bare NiSi(010), in the setting Pnma, whose b is the shortest axis, surface Si atom (bonded to 4 Ni and Si, and to Si of the adsorbate; 0.2 Å above the adsorbate-free surface's top heavy atom; one of 2 alike) beside reacted SiCl2 (split into ClSi (on Ni and Si) and Cl (on Si)), coverage 0.89 per nm²; r²SCAN+rVV10 (remark: the thin slab distorts; the surface is metastable, as it has a lower form; other products may be lower); shortest bond length Si-Ni 2.27 Å; longest bond length Si-Ni 2.47 Å; bond length Si-Si 2.55 Å; bond length Si-Si (to the adsorbate) 2.39 Å